Calculated properties

With DD-PBE0 on HSE06 geometries, we obtain for the (P<sub>Si</sub> + O<sub>C</sub>) complex in 4H-SiC (P6<sub>3</sub>mc) (polytype: 4H, defect charge: +2, total spin: 1/2, C site: hexagonal, Si site: quasi-cubic, approx. defect point group: Cs) a net spin on all the C atoms of 0.27 electrons, a net spin on all the O atoms of 0.09 electrons, a net spin on all the P atoms of 0.48 electrons and a net spin on all the Si atoms of 0.16 electrons.
Calculations on the (C<sub>i</sub> + Pt<sub>Si</sub>) complex in diamond cubic Si (spin-1/2 center with charge +1, near-Cs symmetry) with PBEsol on HSE06 geometries yield a net spin on all the C atoms of 0.42 electrons, a net spin on all the Pt atoms of 0.01 electrons and a net spin on all the Si atoms of 0.57 electrons.
With r2SCAN on HSE06 geometries, we obtain for interstitial C in monoclinic HfO2 (P21/c) (charge +1, spin 1/2, about C1 symmetry) a net spin on all the C atoms of 0.61 electrons, a net spin on all the Hf atoms of 0.11 electrons and a net spin on all the O atoms of 0.29 electrons.
With DD-PBE0 on HSE06 geometries, we obtain for C<sub>O</sub> in quartz (SiO<sub>2</sub>) (P3<sub>2</sub>21) (spin-1/2 center with charge +1 and roughly C1 symmetry) (remark: this charge is never the stable one) a net spin on all the C atoms of 0.75 electrons, a net spin on all the O atoms of 0.20 electrons and a net spin on all the Si atoms of 0.05 electrons.
With PBEsol on HSE06 geometries, we obtain for N on C's site next to a vacancy of C in C (Fd-3m) (charge -1, spin 1, about C3v symmetry) a net spin on all the C atoms of 1.99 electrons and a net spin on all the N atoms of 0.01 electrons.
Calculations on the (O<sub>i</sub> + C<sub>Si</sub>) complex in beta-Si<sub>3</sub>N<sub>4</sub> (spin-1/2 center with charge -1 and roughly C1 symmetry) with hybrid DFT (HSE06) (remark: this charge is never the stable one) yield a net spin on all the C atoms of 0.00 electrons, a net spin on all the N atoms of 0.98 electrons, a net spin on all the O atoms of 0.00 electrons and a net spin on all the Si atoms of 0.02 electrons.
With hybrid DFT (HSE06), we obtain for interstitial C in β-Ga2O3 (C2/m) (charge +3, spin 1/2, about Cs symmetry) (remark: this charge is never the stable one) a net spin on all the C atoms of 0.58 electrons, a net spin on all the Ga atoms of 0.07 electrons and a net spin on all the O atoms of 0.35 electrons.